First-principles data

[r²SCAN + SOC] triclinic TlC₃H₂S (space group P-1): σ/τ (undoped, best-conducting axis, 900 K) = 0.00046 ×10¹⁸ per Ω m s, electrical conductivity divided by relaxation time (undoped, second-best conducting axis, 900 K) = 0.00029 ×10¹⁸ per Ω m s, smallest eigenvalue of the σ/τ tensor at zero doping and 900 K = 0.00012 ×10¹⁸ per Ω m s
[HSE06 + SOC] hexagonal CaAs (space group P-62m): intrinsic electrical conductivity in the a direction divided by the relaxation time at 300 K = 0.0033 ×10¹⁸ per Ω m s, intrinsic electrical conductivity in the a direction divided by the relaxation time at 600 K = 0.12 ×10¹⁸ per Ω m s, intrinsic electrical conductivity in the a direction divided by the relaxation time at 900 K = 0.54 ×10¹⁸ per Ω m s, undoped electrical conductivity over relaxation time along the c axis at 300 K = 0.025 ×10¹⁸ per Ω m s, undoped electrical conductivity over relaxation time along the c axis at 600 K = 1.0 ×10¹⁸ per Ω m s, undoped electrical conductivity over relaxation time along the c axis at 900 K = 4.9 ×10¹⁸ per Ω m s
[r²SCAN + SOC] monoclinic PdNa₂F₄ (space group P2₁/c): σ/τ (undoped, best-conducting axis, 900 K) = 0.0019 ×10¹⁸ per Ω m s, electrical conductivity divided by relaxation time (undoped, second-best conducting axis, 900 K) = 0.00018 ×10¹⁸ per Ω m s, smallest eigenvalue of the σ/τ tensor at zero doping and 900 K = 3.5e-05 ×10¹⁸ per Ω m s
[r²SCAN + SOC] Ca3GeO (space group Pnma) (remark: The undoped crystal's own electrons and holes change the coefficient by 10 μV/K or more up to 10¹⁸ per cm³ at 600 K and up to 10¹⁹ at 900 K, and the second set's often at heavier doping and lower temperature too. Those values hang on the gap, and on giving electrons and holes the same relaxation time. r2SCAN usually makes a gap too narrow. HSE06 gives these bands a gap of 0.65 eV): undoped electrical conductivity over relaxation time along the c axis at 300 K = 0.00073 ×10¹⁸ per Ω m s, undoped electrical conductivity over relaxation time along the c axis at 600 K = 0.093 ×10¹⁸ per Ω m s, undoped electrical conductivity over relaxation time along the c axis at 900 K = 0.62 ×10¹⁸ per Ω m s
[r²SCAN + SOC] orthorhombic CuBiO₃ (space group Pnma) (remark: The undoped crystal's own electrons and holes change the coefficient by 10 μV/K or more up to 10¹⁸ per cm³ at 600 K and up to 10²⁰ at 900 K, and the second set's often at heavier doping and lower temperature too. Those values, of which some even have their sign reversed, hang on the gap, and on giving electrons and holes the same relaxation time. r2SCAN usually makes a gap too narrow. HSE06 gives these bands a gap of 1.58 eV): intrinsic electrical conductivity in the a direction divided by the relaxation time at 600 K = 0.0072 ×10¹⁸ per Ω m s, intrinsic electrical conductivity in the a direction divided by the relaxation time at 900 K = 0.14 ×10¹⁸ per Ω m s, intrinsic b-axis conductivity per unit relaxation time (σb/τ) at T = 600 K = 0.0086 ×10¹⁸ per Ω m s, intrinsic b-axis conductivity per unit relaxation time (σb/τ) at T = 900 K = 0.18 ×10¹⁸ per Ω m s, undoped electrical conductivity over relaxation time along the c axis at 600 K = 0.0061 ×10¹⁸ per Ω m s, undoped electrical conductivity over relaxation time along the c axis at 900 K = 0.12 ×10¹⁸ per Ω m s
[r²SCAN + SOC] orthorhombic Ga₂Ca₅As₆ (space group Pbam) (remark: The undoped crystal's own electrons and holes change the coefficient by 10 μV/K or more up to 10¹⁹ per cm³ at 600 K and up to 10²⁰ at 900 K, and the second set's often at heavier doping and lower temperature too. Those values, of which some even have their sign reversed, hang on the gap, and on giving electrons and holes the same relaxation time. r2SCAN usually makes a gap too narrow. HSE06 gives these bands a gap of 0.69 eV): undoped electrical conductivity over relaxation time along the c axis at 300 K = 0.0054 ×10¹⁸ per Ω m s, undoped electrical conductivity over relaxation time along the c axis at 600 K = 0.53 ×10¹⁸ per Ω m s, undoped electrical conductivity over relaxation time along the c axis at 900 K = 2.9 ×10¹⁸ per Ω m s
[HSE06 + SOC] monoclinic germanium monophosphide: σ/τ (undoped, best-conducting axis, 600 K) = 0.00027 ×10¹⁸ per Ω m s, σ/τ (undoped, best-conducting axis, 900 K) = 0.018 ×10¹⁸ per Ω m s, electrical conductivity divided by relaxation time (undoped, second-best conducting axis, 600 K) = 0.00015 ×10¹⁸ per Ω m s, electrical conductivity divided by relaxation time (undoped, second-best conducting axis, 900 K) = 0.011 ×10¹⁸ per Ω m s, smallest eigenvalue of the σ/τ tensor at zero doping and 600 K = 0.00012 ×10¹⁸ per Ω m s, smallest eigenvalue of the σ/τ tensor at zero doping and 900 K = 0.0069 ×10¹⁸ per Ω m s
[HSE06 + SOC] monoclinic InSbSe (space group Pm): σ/τ (undoped, best-conducting axis, 900 K) = 0.0021 ×10¹⁸ per Ω m s, electrical conductivity divided by relaxation time (undoped, second-best conducting axis, 900 K) = 0.0017 ×10¹⁸ per Ω m s, smallest eigenvalue of the σ/τ tensor at zero doping and 900 K = 0.0010 ×10¹⁸ per Ω m s